a-SiO2 with 4.1 surface OH sites per nm², band of the Si-O stretch of O bonded to Hf and Si (mixed with the Si-O stretch of OH bonded to Si; the lower in wavenumber of 2 such; 4 modes per cell) at the reacting site after the step O-H* + (O)2Hf(C5H5)(NMe2)* → (O)3Hf(C5H5)* + HNMe2 (earlier: HfCp(NMe2)3 binds at O-H and loses NMe2 as HNMe2, then the grafted group loses NMe2 as HNMe2 to another O-H), lateral cell size 1.5 nm² | r2SCAN+rVV10 (remark: such values missed their lab check in r2SCAN+rVV10; one small patch, and a learned potential made the glass; the product may have lower forms) | harmonic wavenumber of the band's lowest mode 909 cm-1 | harmonic wavenumber of the band's highest mode 959 cm-1 | harmonic wavenumber (as seen by a field normal to the surface) 954 cm-1 | harmonic wavenumber (as seen by a field parallel to the surface) 944 cm-1
clean θ-TaN(0001) (Ta-terminated), ordered monolayer of the carboxylic acid C19H38O2 (R-COOH → RCOO* + ½ H2, R = octadecyl), surface density 5.38 molecules per nm², 2 in each cell | rev-vdW-DF2 (remark: a carboxylate has bent over, and binds through its carbon too) | number of gauche bonds in the tails 0 per cell | mean number of bonds to the surface 3.5 per molecule | mean bond length from the molecule's O to the surface's Ta 2.04 Å | mean bond length from the molecule's C to the surface's Ta 2.44 Å
reaction Ru(Me-amd)2(CO)2* → Ru(Me-amd)(CO)2* + Me-amd* on Al-terminated RuAl(100) precovered with 1.9 Me-amd per nm², 1.61 nm² cell, Me-amd: N,N'-dimethylacetamidinate | harmonic transition-state theory on optB88-vdW//rev-vdW-DF2 (remark: the same calculation in rev-vdW-DF2 missed its lab check on clean surfaces' barriers; any barrier to entering the layer is left out; DFT didn't follow the whole path; may be too fast, as any rise to the separated fragments isn't counted) | log10 of the reaction probability per collision from the gas (300 °C, if the layer doesn't block it) 0.0
α-In2Se3-type GaInS3 QL, atomic order S-Ga-S-In-S (bottom first), polarization-flipped form, relaxed in-plane lattice, relative to polar (tetrahedral site at bottom) | DFT (PBEsol) (remark: not checked against measurements) | energy relative to the polar form 428.76 meV per 5-atom cell
amorphous Ga-Zn oxide (Ga:Zn = 5:1), Ga atom (bonded to 4 O; 2.93 Å from the defect) at an O vacancy (charge 0; the missing O was bonded to 3 Ga; nearest metals Ga at 1.5 Å, Ga at 1.7 Å, Ga at 2.9 Å, Ga at 3.0 Å and Zn at 3.5 Å) | DFT (r2SCAN) (remark: not checked against measurements; a learned potential made the glass; with the core hole its sign may differ) | initial-state Ga 1s binding-energy shift (relative to its element's mean in the defect-free film) 0.12 eV | initial-state Ga 1s binding-energy shift (relative to the same atom without the defect) 0.00 eV
Si(100)-2×1 surface saturated with H–Si–Si–OH dimers, all oriented the same way within a row, surface Si atom (bonded to O and 2 Si, and to O of the adsorbate; 1.5 Å below the adsorbate-free surface's top heavy atom) beside reacted SO2 (inserted into a surface Si-Si bond), areal coverage of 0.85 per square nanometer | r2SCAN on r2SCAN+rVV10 geometries (remark: the surface is metastable, as it has a lower form; other products may be lower) | Bader charge of Si (ground state) 1.53 e | Bader charge of Si (with the core hole, counting its charge) 0.81 e
a-HfO2 with 6.7 surface OH sites per nm², band of the antisymmetric Hf-O stretch of OH bonded to two Hf (one mode per cell) at the reacting site after the step O-H* + HfCl4 → O-HfCl3* + HCl, lateral cell size 1.2 nm² | r2SCAN+rVV10 (remark: one small patch, and a learned potential made the glass; the product may have lower forms) | mean length of the stretching bonds 2.124 Å | Cartesian force constant between the bond's two atoms (along the bond) 8.2 eV/Å² | share of the named motion in the band 77 %
cubic BAs [F-43m], C on As's site next to C on As's site, charge 0, Cs symmetry, local vibrational mode: the 6th highest of 12 found about its light atoms, in a phonon gap | DFT (r2SCAN) (remark: its lab check passed, but had no case like this; the structure may be metastable in r2SCAN; a nearby empty level may soften the modes too much; further local modes may be missing) | isotope shift of the harmonic wavenumber (¹³C in place of ¹²C at both of the defect's C) -3.4 cm-1 | isotope shift of the harmonic wavenumber (¹⁰B in place of ¹¹B at a B 1.59 Å from the defect's C) 9.7 cm-1
zinc blende silicon carbide, C_Si-O_C pair, 3C polytype, charge +1, spin 1/2, about C3v symmetry, nucleus: O with 3 Si at 1.84 Å, part of the defect, 2.77 Å from the atom with the most spin | hybrid DFT (HSE06) | net p spin on the atom (in its PAW sphere) 0.003 electrons
the reaction SiHCl3* → SiHCl2* + Cl* on Si-terminated NbSi2(10-12) precovered with 9.1 Cl per nm², 1.53 nm² cell | rev-vdW-DF2 (remark: this method missed its lab check on clean surfaces' barriers; the surface itself rearranges; the layer rearranges into a lower form than its reference; an adsorbed state may be short-lived; the layer has a lower arrangement that the search missed; counts from the reactant's rearranged layer; the top may be too high, as its layer is in a higher form than the reactant's; the search may have missed a lower arrangement of the layer; may include a further rebuilding of the surface) | activation barrier from the adsorbed reactant 2.17 eV
Ca5Ti4O13 [Cmc21, No. 36] | r2SCAN+rVV10 with PBEsol's Born charges and ε∞ (remark: this method missed its lab check; functionals disagree over twofold along one direction; the cell is polar, so this may be a frozen ferroelectric's response) | static dielectric constant (at 0 K) 173
a Si dangling bond (backed by three N) with added S near the interface of Si3N4 on the polar faces of GaN, 1.0 Å into the amorphous Si3N4 from interface 2, the N face, (000-1), of GaN against Si3N4 | DFT (r2SCAN) (remark: one site in one model; a metastable level in HSE06; a lower structure may be missing; the passivant also bonds to other atoms; the same calculation in HSE06 missed its lab check) | transition level above valence band of GaN (0/-1) 1.21 eV
adsorbate-free Co (0001) facet, surface Co atom (bonded to 9 Co, and to Zn of the adsorbate; level with the adsorbate-free surface's top heavy atom; one of 3 alike) beside the adsorbed product of the step ZnEt2 → ZnEt* + Et*, areal coverage of 1.19 per square nanometer | r2SCAN ΔSCF on r2SCAN+rVV10 geometries (remark: its lab check passed, but had no case like this; its calibration, in a metal, may not carry over; the product may have lower forms; about the mean of a spin-split line) | core-level Co 2p3/2 binding energy (from the Fermi level, calibrated to one measured line) 778.38 eV
C [Fd-3m], Nb on C's site, charge -1, spin 1, about Td symmetry, nucleus: C with 4 C at 1.49 to 1.56 Å, 2.59 Å from the atom with the most spin, mean of 12 alike | PBEsol on HSE06 geometries | isotropic ¹³C hyperfine coupling a 31.4 MHz | axial ¹³C hyperfine coupling b (A∥ = a + 2b) 1.11 MHz | net spin on the atom (in its Voronoi cell) 0.026 electrons
reaction SiH2SiH2* → 2 SiH2* on Ni-terminated δ-Ni2Si(100) (axes b < a < c) precovered with 2.9 PF3 per nm², simulation cell of 1.05 nm² in the surface plane | rev-vdW-DF2 (remark: the layer rearranges into a higher form than its reference, and a lower one may exist; an earlier saddle may be higher) | Si-Si distance in the transition state (breaking bond) 4.38 Å | magnitude of the transition state's imaginary frequency (rigid slab) 61 cm-1 | net Bader charge on the adsorbate in the transition state 0.59 e | zero-point correction to the forward barrier -0.01 eV
W2C [P-31m], Cr on W's site | optB86b-vdW on r2SCAN geometries (remark: not checked against measurements) | solution energy (against bulk Cr and bulk W) 0.04 eV